Computed values

Task: estimate the HSE06 on r²SCAN geometries result for an O atom (bonded to 3 In and 1 Zn; 2.80 Å from the defect) at an O vacancy holding two H (charge 0; as two H on metals; the missing O was bonded to 3 In; nearest metals In at 2.0 Å, In at 2.3 Å, In at 2.5 Å, Zn at 2.9 Å and In at 3.4 Å) in a-InZnO (In:Zn = 5:1) (remark: such values missed their lab check; a learned potential made the glass).
Answer: ¹⁷O NMR quadrupolar coupling parameter C_Q 2.97 MHz

Q: What does HSE06 on r²SCAN geometries give for an O atom (bonded to 1 In and 2 Ga; 2.90 Å from the defect) at an O vacancy (charge +2; the missing O was bonded to 1 In and 3 Ga; nearest metals In at 2.0 Å, Ga at 2.3 Å, Ga at 2.3 Å, Ga at 2.6 Å and Ga at 3.4 Å) in amorphous In-Ga-Zn oxide (In:Ga:Zn = 1:2:1) (remark: such values missed their lab check; a learned potential made the glass; includes a lasting rearrangement of the glass)?
A: The ¹⁷O NMR quadrupolar coupling parameter C_Q is 5.22 MHz.

Task: estimate the HSE06 on r²SCAN geometries result for an O atom (bonded to 2 In, 1 Ga and 1 Zn at 1.89 to 2.30 Å) in amorphous In-Ga-Zn-O (In:Ga:Zn = 2:1:3) (defect-free quenched configuration #6) (remark: such values missed their lab check; a learned potential made the glass).
Answer: ¹⁷O NMR quadrupolar coupling parameter C_Q -2.14 MHz

Q: What does r²SCAN give for an O atom (bonded to 3 In at 2.04 to 2.16 Å) in amorphous In-Ga oxide (In:Ga = 1:2) (defect-free, quenched sample 4) (remark: such values missed their lab check; a learned potential made the glass)?
A: The ¹⁷O NMR quadrupolar coupling parameter C_Q is 5.00 MHz and the quadrupolar asymmetry is 0.77.

Q: What does HSE06 on r²SCAN geometries give for an O atom (bonded to 1 In and 2 Ga; 3.21 Å from the defect) at an O vacancy holding two H (charge 0; as two H on metals; the missing O was bonded to 1 In and 3 Zn; nearest metals Zn at 1.8 Å, In at 1.9 Å, Zn at 2.0 Å, Zn at 3.2 Å and Zn at 3.2 Å) in amorphous InGaZnO4 of low density (4.75 g/cm³) (remark: such values missed their lab check; a learned potential made the glass; includes a lasting rearrangement of the glass)?
A: The ¹⁷O NMR quadrupolar coupling parameter C_Q is 5.93 MHz.

Q: What does HSE06 on r²SCAN geometries give for an O atom (bonded to 4 In at 2.13 to 2.26 Å) in a-InGaO (In:Ga = 2:1) (defect-free quenched configuration #5) (remark: such values missed their lab check; a learned potential made the glass)?
A: The ¹⁷O NMR quadrupolar coupling parameter C_Q is 2.11 MHz.

Q: What does HSE06 on r²SCAN geometries give for an O atom (bonded to 3 In and 1 Ga; 3.77 Å from the defect) at an O vacancy holding one H (charge -1; as H on metal; the missing O was bonded to 1 In and 2 Ga; nearest metals Ga at 1.6 Å, Ga at 1.6 Å, In at 2.3 Å, In at 3.4 Å and Ga at 3.6 Å) in a-InGaO (In:Ga = 1:1) (remark: such values missed their lab check; a learned potential made the glass; metals trap two of the electrons, and in HSE06 such forms are almost never as stable as charge +1)?
A: The ¹⁷O NMR quadrupolar coupling parameter C_Q is -2.24 MHz.

Q: What does HSE06 on r²SCAN geometries give for an O atom (bonded to 2 Ga and 2 Zn at 1.85 to 2.25 Å) in a-GaZnO (Ga:Zn = 1:1) (defect-free quenched configuration #4) (remark: such values missed their lab check; a learned potential made the glass)?
A: The ¹⁷O NMR quadrupolar coupling parameter C_Q is -3.66 MHz.

Task: estimate the HSE06 on r²SCAN geometries result for an O atom (bonded to 3 In; 3.42 Å from the defect) at interstitial H (charge -1; as a hydroxyl; nearest metals Ga at 2.4 Å, In at 2.7 Å, Ga at 2.8 Å, Ga at 3.0 Å and Ga at 3.0 Å) in amorphous In-Ga-Zn-O (In:Ga:Zn = 3:2:1) (remark: such values missed their lab check; a learned potential made the glass; metals trap two of the electrons, and in HSE06 such forms are almost never as stable as charge +1).
Answer: ¹⁷O NMR quadrupolar coupling parameter C_Q 6.30 MHz

Q: What does LAK on r²SCAN geometries give for an O atom (bonded to 1 In and 3 Zn; 3.99 Å from the defect) at an O vacancy with one H 3.4 Å away (charge -1; as H on metal; the missing O was bonded to 3 In and 1 Zn; the metals nearest to the vacant site are In at 1.7 Å, Zn at 2.0 Å, Zn at 2.2 Å, Zn at 2.7 Å and Zn at 3.0 Å) in a-InZnO (In:Zn = 1:3) (remark: such values missed their lab check; a learned potential made the glass; it may ionize in a larger cell; metals trap two of the electrons, and in HSE06 such forms are almost never as stable as charge +1; the sign means little, as η is near 1)?
A: The ¹⁷O NMR quadrupolar coupling parameter C_Q is -1.26 MHz.

Q: What does r²SCAN give for an O atom (bonded to 4 In at 2.10 to 2.46 Å) in amorphous In-Ga-Zn-O (In:Ga:Zn = 3:1:1) (defect-free quenched configuration #6) (remark: such values missed their lab check; a learned potential made the glass)?
A: The ¹⁷O NMR quadrupolar coupling parameter C_Q is 2.66 MHz and the quadrupolar asymmetry is 0.38.

Task: estimate the LAK on r²SCAN geometries result for an O atom (bonded to 1 In and 3 Zn; 3.07 Å from the defect) (the lower in coupling of 2 such) at an O vacancy (charge 0; the missing O was bonded to 4 Zn; nearest metals Zn at 1.5 Å, Zn at 1.6 Å, Zn at 1.7 Å, Zn at 2.9 Å and Zn at 3.2 Å) in amorphous In-Ga-Zn-O (In:Ga:Zn = 5:1:6) (remark: such values missed their lab check; a learned potential made the glass).
Answer: ¹⁷O NMR quadrupolar coupling parameter C_Q -2.39 MHz

Task: estimate the r²SCAN result for an O atom (bonded to 3 Ga at 1.82 to 2.11 Å) in a-GaZnO (Ga:Zn = 5:1) (defect-free quenched configuration #5) (remark: such values missed their lab check; a learned potential made the glass).
Answer: ¹⁷O NMR quadrupolar coupling parameter C_Q 3.45 MHz and quadrupolar asymmetry 0.49

Q: What does HSE06 on r²SCAN geometries give for an O atom (neighbours Ga at 1.90 Å (which has 4 O), Ga at 1.93 Å (4 O), Ga at 1.96 Å (5 O); 2.3 Å from the defect) at an O vacancy holding one H (charge +1; as H on metal; the missing O was bonded to 3 Ga; nearest metals Ga at 1.9 Å, Ga at 1.9 Å, Ga at 2.2 Å, Ga at 3.2 Å and Ga at 3.4 Å) in am-Ga2O3 (remark: such values missed their lab check; a learned potential made the glass)?
A: The ¹⁷O NMR quadrupolar coupling parameter C_Q is 5.13 MHz and the quadrupolar asymmetry is 0.26.

Q: What does LAK on r²SCAN geometries give for an O atom (neighbours Zn at 1.94 Å (which has 4 O), Zn at 1.95 Å (5 O), Ga at 1.97 Å (5 O), In at 2.50 Å (4 O); 3.4 Å from the defect) at an O vacancy holding one H (charge -1; as H on metal; the missing O was bonded to 1 In, 1 Ga and 1 Zn; nearest metals Ga at 1.5 Å, In at 1.8 Å, Zn at 2.3 Å, In at 3.4 Å and Ga at 3.6 Å) in amorphous In-Ga-Zn-O (In:Ga:Zn = 1:4:1) (remark: such values missed their lab check; a learned potential made the glass; metals trap two of the electrons, and in HSE06 such forms are almost never as stable as charge +1)?
A: The ¹⁷O NMR quadrupolar coupling parameter C_Q is -2.93 MHz and the quadrupolar asymmetry is 0.60.

Q: What does HSE06 on r²SCAN geometries give for an O atom (bonded to 1 In and 2 Ga; 2.44 Å from the defect) at interstitial H (charge -1; as H on metal; nearest metals Ga at 1.5 Å, Ga at 2.6 Å, Ga at 2.7 Å, In at 2.8 Å and Ga at 3.1 Å) in a-InGaO (In:Ga = 1:5) (remark: such values missed their lab check; a learned potential made the glass; usually not the lowest form at this charge; includes a lasting rearrangement of the glass)?
A: The ¹⁷O NMR quadrupolar coupling parameter C_Q is 5.55 MHz.

Task: estimate the LAK on r²SCAN geometries result for an O atom (bonded to 2 In and 2 Ga; 3.64 Å from the defect) at interstitial H (charge +1; as a hydroxyl; nearest metals In at 2.5 Å, In at 2.6 Å, In at 2.8 Å, In at 2.9 Å and Ga at 3.1 Å) in amorphous In-Ga-Zn-O (In:Ga:Zn = 2:3:1) (remark: such values missed their lab check; a learned potential made the glass).
Answer: ¹⁷O NMR quadrupolar coupling parameter C_Q 2.02 MHz

Task: estimate the HSE06 on r²SCAN geometries result for an O atom (bonded to 3 In and 1 Zn at 1.95 to 2.52 Å) in amorphous In-Ga-Zn-O (In:Ga:Zn = 10:1:1) (defect-free quenched configuration #5) (remark: such values missed their lab check; a learned potential made the glass).
Answer: ¹⁷O NMR quadrupolar coupling parameter C_Q -2.96 MHz

Q: What does r²SCAN give for an O atom (bonded to 2 Ga and 2 Zn; 2.78 Å from the defect) at an O vacancy (charge 0; the missing O was bonded to 1 In and 2 Ga; nearest metals Ga at 1.8 Å, In at 1.8 Å, Ga at 2.8 Å, Ga at 3.3 Å and Zn at 3.3 Å) in amorphous In-Ga-Zn-O (In:Ga:Zn = 1:3:2) (remark: such values missed their lab check; a learned potential made the glass)?
A: The ¹⁷O NMR quadrupolar coupling parameter C_Q is 2.76 MHz and the quadrupolar asymmetry is 0.69.

Task: estimate the HSE06 on r²SCAN geometries result for an O atom (bonded to 1 Ga and 3 Zn at 1.83 to 2.27 Å) in amorphous Ga-Zn oxide (Ga:Zn = 1:5) (defect-free, quenched sample 6) (remark: such values missed their lab check; a learned potential made the glass).
Answer: ¹⁷O NMR quadrupolar coupling parameter C_Q -3.98 MHz

Task: estimate the LAK on r²SCAN geometries result for an O atom (neighbours Ga at 1.92 Å (which has 5 O), Zn at 2.03 Å (4 O), In at 2.19 Å (4 O), In at 2.27 Å (6 O); 2.66 Å from the defect) at an O vacancy holding two H (charge 0; as two H on metals; the missing O was bonded to 1 In, 1 Ga and 1 Zn; nearest metals Ga at 1.7 Å, Zn at 2.1 Å, In at 2.2 Å, Zn at 3.4 Å and Ga at 3.5 Å) in amorphous In-Ga-Zn-O (In:Ga:Zn = 2:1:2) (remark: such values missed their lab check; a learned potential made the glass).
Answer: ¹⁷O NMR quadrupolar coupling parameter C_Q 2.14 MHz and quadrupolar asymmetry 0.84

Task: estimate the HSE06 on r²SCAN geometries result for an O atom (bonded to 2 Ga and 1 Zn at 1.82 to 2.01 Å) (the higher in coupling of 2 such) in amorphous Ga-Zn oxide (Ga:Zn = 2:1) (defect-free, quenched sample 7) (remark: such values missed their lab check; a learned potential made the glass).
Answer: ¹⁷O NMR quadrupolar coupling parameter C_Q 5.22 MHz

Task: estimate the HSE06 on r²SCAN geometries result for an O atom (bonded to 1 Ga and 3 Zn at 1.88 to 2.09 Å) in a-GaZnO (Ga:Zn = 1:2) (defect-free quenched configuration #3) (remark: such values missed their lab check; a learned potential made the glass).
Answer: ¹⁷O NMR quadrupolar coupling parameter C_Q -2.69 MHz

Task: estimate the r²SCAN result for an O atom (bonded to 1 In and 3 Zn; 2.98 Å from the defect) at an O vacancy holding one H (charge +1; as H on metal; the missing O was bonded to 1 In and 2 Zn; nearest metals Zn at 1.9 Å, In at 1.9 Å, Zn at 2.4 Å, In at 3.4 Å and In at 3.5 Å) in amorphous In-Zn oxide (In:Zn = 2:1) (remark: such values missed their lab check; a learned potential made the glass).
Answer: ¹⁷O NMR quadrupolar coupling parameter C_Q -3.01 MHz and quadrupolar asymmetry 0.18

Q: What does r²SCAN give for an O atom (bonded to 2 In and 2 Zn; 2.72 Å from the defect) at an O vacancy (charge +2; the missing O was bonded to 1 In and 2 Zn; nearest metals Zn at 1.9 Å, Zn at 2.2 Å, Zn at 2.6 Å, In at 3.0 Å and In at 3.4 Å) in amorphous In-Ga-Zn-O (In:Ga:Zn = 1:1:4) (remark: such values missed their lab check; a learned potential made the glass)?
A: The ¹⁷O NMR quadrupolar coupling parameter C_Q is 2.90 MHz and the quadrupolar asymmetry is 0.32.

Task: estimate the LAK on r²SCAN geometries result for an O atom (bonded to 2 In and 2 Zn; 3.49 Å from the defect) at an O vacancy (charge +2; the missing O was bonded to 3 In; nearest metals In at 2.5 Å, In at 2.6 Å, In at 3.0 Å, Zn at 3.2 Å and Zn at 3.4 Å) in amorphous In-Ga-Zn-O (In:Ga:Zn = 3:1:2) (remark: such values missed their lab check; a learned potential made the glass).
Answer: ¹⁷O NMR quadrupolar coupling parameter C_Q 1.78 MHz

Q: What does HSE06 on r²SCAN geometries give for an O atom (bonded to 4 In; 2.83 Å from the defect) at interstitial H (charge -1; as a hydroxyl; nearest metals Ga at 2.3 Å, In at 2.7 Å, In at 2.8 Å, In at 2.9 Å and In at 3.1 Å) in a-InGaO (In:Ga = 3:1) (remark: such values missed their lab check; a learned potential made the glass; metals trap two of the electrons, and in HSE06 such forms are almost never as stable as charge +1; includes a lasting rearrangement of the glass)?
A: The ¹⁷O NMR quadrupolar coupling parameter C_Q is 2.48 MHz.

Q: What does r²SCAN give for an O atom (bonded to 1 In, 1 Ga and 1 Zn; 2.85 Å from the defect) at an O vacancy holding one H (charge +1; as H on metal; the missing O was bonded to 1 Ga and 3 Zn; nearest metals Zn at 1.8 Å, Zn at 1.8 Å, Zn at 2.7 Å, Zn at 2.9 Å and Ga at 2.9 Å) in amorphous In-Ga-Zn-O (In:Ga:Zn = 1:3:6) (remark: such values missed their lab check; a learned potential made the glass; includes a lasting rearrangement of the glass)?
A: The ¹⁷O NMR quadrupolar coupling parameter C_Q is 5.75 MHz and the quadrupolar asymmetry is 0.66.